First-principles data

- densified non-crystalline SiO₂, one CH4 molecule, at one cell's bottleneck, in a ring of 8 Si and 8 O atoms, centred 1.65 Å from the nearest atom of the undisturbed glass, closest contact H to O 1.94 Å, at the transition state: r2SCAN+rVV10 (remark: the glass is a bond-switching model) maximum guest harmonic frequency in the frozen-host approximation 3340 1/cm, 2nd largest harmonic wavenumber of the guest species with the host immobilized 3250 1/cm, rigid-host harmonic frequency ω of guest mode 3 (in descending order of frequency) 3220 1/cm, 4th highest harmonic eigenfrequency of the guest with the glass immobilised 3090 1/cm, 5th highest harmonic eigenfrequency of the guest with the glass immobilised 1630 1/cm, 6th highest harmonic eigenfrequency of the guest with the glass immobilised 1590 1/cm